First-principles data

According to CCSD(T)//ωB97X-D3(BJ), the reaction GaBrI(g) + e⁻ → GaBr⁺(g) + I(g) + 2e⁻ (remark: not checked against measurements) has a 0 K thermochemical threshold energy of 10.48 eV.